Computed values

orthorhombic Mo1 O9 W2 (Cmmm), (001) in-plane biaxial strain of -1%
functional: PBEsol
calculated direct band gap: 1.054 eV

rhombohedral As1 In7 P6 (R3m), (0001) in-plane biaxial strain of -0.8%
functional: PBEsol
calculated direct band gap: 0.287 eV

wurtzite AlN (P63mc), [0001], [11-20] shear strain component = +3.6%
functional: r²SCAN
calculated direct band gap: 4.872 eV
observed: unstrained AlN (wurtzite, P63mc): band gap = 6.2 eV (300 K, direct)

tetragonal Ge1 H2 O4 Pb1 (I-42d)
functional: PBEsol
calculated direct band gap: 3.990 eV